{"compound": "AgGa2LiSe8Sn2", "space_group": "Imm2", "method": "HSE06", "computed E_g (direct) [eV]": 1.082}
{"compound": "K2O6TiZr", "space_group": "Cm", "system": "uniaxially strained by -0.8% along [100]", "method": "OFR2", "computed E_g (direct) [eV]": 2.560}
{"compound": "Ba6SSe3Te2", "space_group": "C2/m", "system": "-0.8% isotropic strain within the (100) plane", "method": "PBEsol", "computed E_g (direct) [eV]": 1.569}
{"compound": "C13H10P4O5", "space_group": "C2", "method": "TASK", "computed E_g (direct) [eV]": 2.584}
{"compound": "CH2Br2", "space_group": "C2/c", "method": "evGW0@r2SCAN", "computed E_g (direct) [eV]": 7.658}
{"compound": "O3PdTe", "space_group": "P2_1/m", "system": "+2% (001) biaxial strain, out-of-plane dimension fixed", "method": "HSE06", "computed E_g (direct) [eV]": 2.574, "median ħω of optical transitions [eV]": 7.160}
{"compound": "F6GaTl", "space_group": "R-3", "system": "+1.5% isotropic strain within the (0001) plane", "method": "QSGW", "computed E_g (direct) [eV]": 8.264}
{"compound": "Cs2Na2NiPdSe4", "space_group": "Pmm2", "method": "r²SCAN", "computed E_g (direct) [eV]": 0.916}